{"compound": "InGaZnO4 (amorphous, low density, 5.53 g/cm³)", "system": "O atom (bonded to 1 In, 1 Ga and 2 Zn; 3.82 Å from the defect) at interstitial H (charge -1; as H on metal; nearest metals Zn at 1.7 Å, Zn at 1.9 Å, Zn at 2.1 Å, Ga at 2.7 Å and Zn at 2.7 Å)", "method": "r2SCAN", "remark": "such values missed their lab check; a learned potential made the glass; usually not the lowest form at this charge", "quadrupole coupling C_Q of ¹⁷O [MHz]": -2.21, "field-gradient asymmetry η": 0.74}